Computed values

hybrid DFT (HSE06) predicts that a (100) slab of Pd1 Ta3 [No. 65] (6.9 Å film) has an average DOS within approximately ±0.2 eV of the Fermi level of 0.788 states/eV per atom.